First-principles data

titanium disilicide (#70), Cr_Si defect
functional: optB86b-vdW on r2SCAN geometries
magnetic moment on the Cr atom: 1.26 μB

Ti5Si3 (P63/mcm), Cr migration by the vacancy mechanism, on Ti's site, paired with a vacancy of Ti
functional: optB86b-vdW on r2SCAN geometries
magnetic moment of Cr at the transition state: 2.47 μB

hafnium diboride (#191), Cr diffusing by the vacancy mechanism, substituting for Hf, as a complex with a vacant Hf site
functional: PBEsol on r2SCAN geometries
magnetic moment of Cr at the transition state: 0.46 μB